TiKF₂BrCl [I4/mmm] / MS-PBEl / net magnetic moment 0.2 μB/atom
MnCo4Ga3 [R-3m], -3.6% biaxial strain in the (0001) plane, other dimensions held / HISS / net magnetic moment 1.4 μB/atom
Fe2Al [I4/mmm] / LDA (VWN) / net magnetic moment 1.1 μB/atom
LaMnBiO6 [P312] / r2SCAN+rVV10 (remark: not the ground state) / net magnetic moment 0.3 μB/atom
HfNiPtPd [Pmmm], on the lattice of HfRhPtPd / GGA-PBEsol / net magnetic moment 0.0 μB/atom
Co₅Rh₄Ru [P4/mmm] / r2SCAN+rVV10 / net magnetic moment 1.7 μB/atom
Hf3VO8 [Immm] / DFT-LDA / net magnetic moment 0.1 μB/atom
D03 Fe3Ga [Fm-3m] / r²SCAN / net magnetic moment 0.5 μB/atom
GaFe₂ [I4/mcm] / WC / net magnetic moment 1.5 μB/atom
IrMnYGe₂ [F222] / HSE / net magnetic moment 0.7 μB/atom
CsCl-type cobalt monosilicide [Pm3̄m] / r2SCAN+rVV10 / net magnetic moment 0.5 μB/atom
MnCu₂GeS₂Te₂ [Fmm2] / r²SCAN / net magnetic moment 0.6 μB/atom
RhRb₄O₄ [C2/m] / HSE / net magnetic moment 0.3 μB/atom
CrSrF₆ [P312], fixed SrMoF₆ cell / HISS / net magnetic moment 0.2 μB/atom
Ag₃Fe₃O₄ [R3̄m], fixed Ag₃Au₃O₄ cell / GGA-PBEsol / net magnetic moment 1.1 μB/atom
Pd₄VHf₅ [Cmmm] / r²SCAN / net magnetic moment 0.1 μB/atom
NiIrBa₂O₆ [Fm3̄m], (001)-plane biaxial strain: +3% / r²SCAN (remark: doubtful: two programs disagree under PBEsol) / net magnetic moment 0.5 μB/atom
Pt₅Mn [Cmmm] / DFT-LDA / net magnetic moment 0.7 μB/atom
Al₂GaFe₃ [P4/mmm], (001)-plane biaxial strain: -2.4% / v2-sregTM / net magnetic moment 0.4 μB/atom
CrHfSi₂C₄ [P3m1], fixed HfMoSi₂C₄ cell / TPSS / net magnetic moment 0.2 μB/atom
Ir₂VTaO₈ [Immm] / r2SCAN+rVV10 / net magnetic moment 0.0 μB/atom
Mn₃Mg₂O₈ [P6₃mc] / GGA-PBEsol / net magnetic moment 0.7 μB/atom
Pd₂Pt₈WCr [Fmmm] / r²SCAN / net magnetic moment 0.2 μB/atom
Mn₃Nb₂Hf [P4/mmm] / r2SCAN+SOC / net magnetic moment 0.1 μB/atom
inverse Heusler AlCoTi₂ / r²SCAN (remark: doubtful) / net magnetic moment 0.5 μB/atom
Ga₄HgZnAg₂Sm₂ [C222] / PBEsol+SOC / net magnetic moment 1.2 μB/atom
PtV₃S₃Se₅ [P3m1] / vdW-DF2 / net magnetic moment 0.3 μB/atom
MnPt [P4/mmm], [001] axis strained uniaxially by +0.8% / r2SCAN+rVV10 / net magnetic moment 0.0 μB/atom
RuRb₄O₄ [C2/m], +3.38% shear deformation between [100] and [010] / SCAN+rVV10 / net magnetic moment 0.2 μB/atom
CrTiZr₂Hf₂N₆ [C2] / r2SCAN+SOC (remark: not the ground state) / net magnetic moment 0.3 μB/atom
SrCu3O4 [Cmmm] / TM / net magnetic moment 0.0 μB/atom
Co3Cd2B2 [Cmmm] / r²SCAN / net magnetic moment 0.6 μB/atom